Calculations on orthorhombic K8Ba3PbIr4O16 (Fmm2) with DFT-r2SCAN yield a density of 5.68 g/cm³ and an energy above competing phases of 16 meV/atom. Calculations on the neutral oxygen vacancy in monoclinic Zr4As2O13 (C2) with r2SCAN with the RPA's correction yield an energy of a vacancy of O with the RPA's correction of 2.05 eV. With r2SCAN+rVV10, we obtain for MoIn26P27 (F-43m) a largest atomic moment of 1.54 μB and a magnetisation of 0.03 T. Calculations on trigonal CeSc2In9(BO3)12 (P312) with DFT-r2SCAN (remark: the magnetic order is undecided) yield a net magnetic moment of 0.02 μB/atom. Calculations on trigonal Cu3NiO6 (P-3m1) with DFT-r2SCAN yield a volume of 11.5 Å³/atom. With DFT-r2SCAN, we obtain for monoclinic Ga3IrO6 (P21/m) a density of 7.58 g/cm³, an energy above competing phases of 88 meV/atom and a cohesive energy of 4.96 eV/atom. With DFT-r2SCAN, we obtain for GdAg9Au17 (Cm) a shear modulus of 23 GPa and a Young's modulus of 65 GPa. Calculations on the (0001) surface of CoNi8Cu6 (P-3m1) with RPBE (remark: on (0001), next to Cu) yield a barrier to splitting gaseous H2 in RPBE of 0.79 eV, a transition-state energy for splitting H2 in RPBE of 0.79 eV and an energy of H2's fragments side by side in RPBE of 0.18 eV. Calculations on famatinite Cu3SbS4 with HSE06+D3 yield a net magnetic moment of 0.00 μB/atom. With DFT-HSE06, we obtain for monoclinic Cs2NaTaTe4 (C2/c) a calculated band gap of 2.23 eV. Calculations on orthorhombic Cs2SrI4 (Pbam) with DFT-HSE06 yield a calculated least direct gap of 4.69 eV. With DFT-r2SCAN, we obtain for tetragonal Ti33N38 (P4/mmm) a density of 4.51 g/cm³, an energy above competing phases of 102 meV/atom, a cohesive energy of 6.49 eV/atom and a states at Fermi level of 0.34 per eV per atom. With LAK, we obtain for monoclinic Mg15Zn16Al2Si31P64 (C2) a density of 2.77 g/cm³ and an energy above competing phases of 18 meV/atom. With DFT-r2SCAN, we obtain for C15 ZrZn2 a net magnetic moment of 0.37 μB/atom. In experiments on it, the saturation moment per atom is 0.04 μB (0 K, sample A). With r2SCAN+rVV10, we obtain for orthorhombic Ac4GaN5 (Cmc21) a formation energy of -1.21 eV/atom. Calculations on the (211) face of cubic ZrNi4In (F-43m) with DFT-r2SCAN yield a surface energy of 1.99 J/m2. Calculations on orthorhombic LaAg2AlS4 (I222) with r2SCAN+rVV10 yield a volume of 21.2 Å³/atom. Calculations on tetragonal Ba3PdAu2Al9 (P4/nmm) with DFT-r2SCAN yield a surface energy of the lowest termination of the easiest face of 0.37 J/m² and a work function of the lowest termination of the easiest face of 2.02 eV. With DFT-r2SCAN, we obtain for the (01-15) face of rhombohedral TiTa2N2 (R-3m) a surface energy of 1.90 J/m2. With DFT-r2SCAN, we obtain for the (201) face of tetragonal NaCu4Cd2Ga5 (P4/mbm) a work function of 3.79 eV. Calculations on Y5Pt2In4 (Pbam) with DFT-r2SCAN yield a formation energy of -0.95 eV/atom. Calculations on orthorhombic Rb2Sb3 (Fmmm) with DFT-HSE06 yield a calculated least direct gap of 0.34 eV and a calculated band gap with spin-orbit coupling of 0.33 eV. With DFT-r2SCAN, we obtain for orthorhombic Pd9Au2Hg2InSb2 (Amm2) a bulk modulus of 137 GPa. Calculations on chalcopyrite In0.5Ga0.5Sb with DFT-HSE06 yield a volume of 31.8 Å³/atom. With DFT-HSE06, we obtain for rhombohedral NaAgSc6I12 (R-3) a calculated least direct gap of 0.91 eV. Calculations on Y2WO6 (P42/mnm) with DFT-HSE06 yield a calculated least direct gap of 4.11 eV. With DFT-r2SCAN, we obtain for hexagonal Zr2GaN (P63/mmc) a bulk modulus of 156 GPa. With DFT-r2SCAN, we obtain for the (116) face of tetragonal CdSiI2F4 (I-4) a surface energy of 0.12 J/m2. With DFT-HSE06, we obtain for Sc2GeSe (R-3m) a net magnetic moment of 0.00 μB/atom. With DFT-r2SCAN, we obtain for tetragonal Sr4AgTe5 (I4/m) a formation energy of -1.52 eV/atom. With DFT-HSE06, we obtain for monoclinic LaScW2N6 (C2/c) a formation energy of -1.05 eV/atom. Calculations on HfZrC2 (Fd-3m) with DFT-r2SCAN yield a volume of 12.8 Å³/atom.